Crystal & System & Functional & Remark & Result \\
\hline
tetragonal BaTiO$_{3}$(001) film (space group P4mm) between two short-circuited SrO-terminated SrRuO$_{3}$(001) electrodes & 17 cation planes thick, ending in TiO2, cubic perovskite SrRuO3 strained to fit the film, abrupt single-domain model, with Al in place of all the outermost cations at its top interface, polarized toward the top interface, reached by spontaneous reversal from the opposite polarity, planes counted from the interface that the polarization points away from & r2SCAN+rVV10 & not checked against measurements & average cation Bader charge in cation layer 13 2.29 e; average cation Bader charge in cation layer 14 1.56 e; average cation Bader charge in cation layer 15 2.29 e; average cation Bader charge in cation layer 16 1.55 e; average cation Bader charge in cation layer 17 2.52 e \\
a shorted capacitor of tetragonal (P4mm) KNbO3 (001) between VN(001) electrodes & 17 cation planes thick, ending in KO, rock-salt VN strained to fit the film, abrupt single-domain model, polarity named as it started, planes counted from the interface that the polarization points away from & r2SCAN+rVV10 & not checked against measurements; the film lost most of its polarization as it relaxed & average cation Bader charge in cation layer 13 0.83 e; average cation Bader charge in cation layer 14 2.79 e; average cation Bader charge in cation layer 15 0.83 e; average cation Bader charge in cation layer 16 2.72 e; average cation Bader charge in cation layer 17 0.81 e \\
tetragonal PbTiO$_{3}$(001) film (space group P4mm) between two short-circuited SrO-terminated SrMoO$_{3}$(001) electrodes & 17 cation planes thick, ending in TiO2, cubic perovskite SrMoO3 strained to fit the film, abrupt single-domain model, planes counted from the interface that the polarization points away from & r2SCAN+rVV10 & not checked against measurements & average cation Bader charge in cation layer 13 2.29 e; average cation Bader charge in cation layer 14 1.43 e; average cation Bader charge in cation layer 15 2.27 e; average cation Bader charge in cation layer 16 1.42 e; average cation Bader charge in cation layer 17 2.24 e \\
tetragonal BaTiO$_{3}$(001) thin film (space group P4mm) with silver (001) top and bottom electrodes shorted together & 17 cation planes thick, ending in BaO, fcc Ag strained to fit the film, abrupt single-domain model, planes counted from the interface that the polarization points away from & r2SCAN+rVV10 & not checked against measurements & average cation Bader charge in cation layer 13 1.56 e; average cation Bader charge in cation layer 14 2.30 e; average cation Bader charge in cation layer 15 1.56 e; average cation Bader charge in cation layer 16 2.28 e; average cation Bader charge in cation layer 17 1.53 e \\
tetragonal PbTiO$_{3}$(001) thin film (space group P4mm) with vanadium (001) top and bottom electrodes shorted together & 16 cation planes thick, ending in TiO2 below and PbO above, bcc V strained to fit the film, abrupt single-domain model, polarized toward the top interface, planes counted from the interface that the polarization points away from & r2SCAN+rVV10 & not checked against measurements; the electrode is strained by up to 7.9% & average cation Bader charge in cation layer 13 2.28 e; average cation Bader charge in cation layer 14 1.42 e; average cation Bader charge in cation layer 15 2.24 e; average cation Bader charge in cation layer 16 0.51 e \\